{"compound": "gaseous MgH(NMe2)", "system": "name: (dimethylamido)hydridomagnesium", "method": "G0W0@ωB97X-D3(BJ)//ωB97X-D3(BJ)", "remark": "not checked against measurements", "binding energy of occupied level 2 (counted from the highest, with levels of like energy grouped) [eV]": 10.3, "binding energy of occupied level 3 (counted from the highest, with levels of like energy grouped) [eV]": 11.3, "binding energy of occupied level 4 (counted from the highest, with levels of like energy grouped) [eV]": 12.7, "binding energy of occupied level 5 (counted from the highest, with levels of like energy grouped) [eV]": 13.5, "binding energy of occupied level 6 (counted from the highest, with levels of like energy grouped) [eV]": 14.6, "binding energy of occupied level 7 (counted from the highest, with levels of like energy grouped) [eV]": 15.0}